Simulation summary

low-density amorphous structure of InGaZnO4 at 5.24 grams per cubic centimetre, O atom (bonded to 2 In and 2 Zn; 3.13 Å from the defect) at interstitial H (charge -1; as H on metal; nearest metals In at 1.8 Å, In at 2.8 Å, Ga at 3.0 Å, Zn at 3.2 Å and In at 3.3 Å) / r²SCAN (remark: not checked against measurements; a learned potential made the glass; usually not the lowest form at this charge; includes a lasting rearrangement of the glass; without the cell's charged background, about 0.2 eV higher per unit of positive charge; with the core hole its sign may differ) / O 1s binding energy shift in the initial-state approximation, relative to the O mean in the pristine film: -0.28 eV / defect-induced initial-state shift in the O 1s binding energy of the same atom: -0.13 eV
(0001) face of beta-Si3N4 carrying 6.0 NH2 sites and 6.0 NH sites per nm², band of the symmetric N-H stretch of weakly hydrogen-bonded NH2 bonded to Si (one mode per cell) at the reacting site after the step N-H* + HfCp(NMe2)3 → N-Hf(C5H5)(NMe2)2* + HNMe2, cell area 1.5 nm² / rev-vdW-DF2 (remark: not checked against measurements; the product may have lower forms) / out-of-plane IR intensity per cell: 1.9 km/mol
short-circuited W(110)/Pca2_1-Hf0.5Zr0.5O2(001)/W(110) heterostructure, 8 cation planes thick, ordered alloy, bcc W strained to fit the film, abrupt single-domain model, polarization counted from cubic fluorite, with 1 O added for each outermost cation at its top interface / LDA on r2SCAN+rVV10 geometries (remark: not checked against measurements; such voltages were far off in lab checks, mostly with the wrong sign) / built-in potential difference at zero D field (electron SBH, top minus bottom): 0.08 V
clean Si(001)-2×1 with +3.0% in-plane biaxial strain, reaction 2 Sb (top layer) → Sb2(g) + a dimer vacancy (desorption of a group V dimer) at the two atoms of one dimer (bare Sb and bare Sb), 2.51 nm² surface cell / RPBE//r2SCAN+rVV10 (remark: not checked against measurements) / reaction energy to the separated products: 4.59 eV